With r²SCAN+rVV10 with HSE06 band edges, we obtain for a hexagonal MoS2(0001)/rock-salt LiI(111) stack a valence offset (film less substrate) of -0.283 eV and a conduction offset (film less substrate) of -3.80 eV.